Simulation summary

r2SCAN run on Zr₄CN₃ [C2/m, No. 12], neutral nitrogen interstitial, cell size N_atoms = 32 finished: DOS within ~0.4 eV of E_F = 0.237 states/eV per atom
PBE run on Zr₂Si (zirconium silicide) [I4/mcm, No. 140], substitutional tantalum impurity at the zirconium site, 25% Ta-doped finished: DOS within ~0.4 eV of E_F = 0.475 states/eV per atom
PBE run on LaRu₂Si₂ (lanthanum ruthenium silicide) [I4/mmm, No. 139], neutral missing ruthenium atom, cell size N_atoms = 25 finished: DOS within ~0.4 eV of E_F = 0.545 states/eV per atom
PBE run on MoAu₅ intermetallic [P3̄m1, No. 164] finished: DOS within ~0.4 eV of E_F = 0.830 states/eV per atom, free-carrier plasma energy averaged over all directions = 3.370 eV, bare in-plane plasma frequency ω_p,ab = 2.354 eV, unscreened plasma frequency along c = 4.795 eV, (ρλ)_avg over directions = 13.81 10⁻¹⁶ Ω m², basal-plane ρλ = 22.89 10⁻¹⁶ Ω m²
PBE run on Ru3Rh [P-6m2], neutral Rh vacancy, 36-atom cell finished: DOS within ~0.4 eV of E_F = 0.986 states/eV per atom
PBE+D3(BJ) run on Pt3S2Se4 [P-3m1], Rh substituting for Pt (next to 6 Se), 1 in 12 finished: DOS within ~0.4 eV of E_F = 0.203 states/eV per atom
PBE+D3(BJ) run on CSi₃ [R3m, No. 160], substitutional arsenic impurity at the carbon site, 1/7 substitution (remark: doubtful) finished: DOS within ~0.4 eV of E_F = 0.194 states/eV per atom
PBE run on TiRuIr₂O₈ (titanium ruthenium iridium oxide) [Pmmm, No. 47], substitutional chlorine impurity at the oxygen site (next to 2 Ir and 1 Ru), 1/16 substitution (remark: doubtful: the average over energy may be far from the value at the Fermi level itself, and can even change the other way) finished: DOS within ~0.4 eV of E_F = 0.522 states/eV per atom